First-principles data

Compound & Case & Method & Remark & Result \\
\hline
4L WSe2 with the stacking sequence AbA/BcB/CaC/AcA & atomic planes listed from the bottom, A/B/C for anions and a/b/c for cations & LDA & not checked against measurements & mean electrostatic potential at layer 2's atoms minus layer 1's (from the bottom) -52.0 mV; mean electrostatic potential at layer 3's atoms minus layer 2's (from the bottom) -64.1 mV; mean electrostatic potential at layer 4's atoms minus layer 3's (from the bottom) -14.5 mV \\
amorphous ternary oxide containing gallium and zinc in a mole ratio of 1 to 2 & O atom (bonded to 2 Ga and 1 Zn; 2.60 Å from the defect) at interstitial H (charge -1; as H on metal; nearest metals Zn at 1.7 Å, Zn at 1.7 Å, Zn at 2.6 Å, Ga at 2.6 Å and Zn at 3.4 Å) & r²SCAN & such values missed their lab check; a learned potential made the glass; usually not the lowest form at this charge & quadrupole coupling C_Q of ¹⁷O 4.58 MHz; field-gradient asymmetry η 0.75 \\
the gas-phase dissociative ionization e⁻ + SnH2(NMe2)2 → SnH(NMe2)2⁺ + H + 2 e⁻ & - & B2GP-PLYP-D3(BJ)//ωB97X-D3(BJ) & not checked against measurements & thermochemical threshold energy at 0 K 9.10 eV \\
Rh/Ta(110) (single adatom) & prior to any reaction with the substrate & RPBE & the same calculation in r2SCAN+rVV10 missed its lab check & binding energy against the free atom (positive if bound) 6.16 eV \\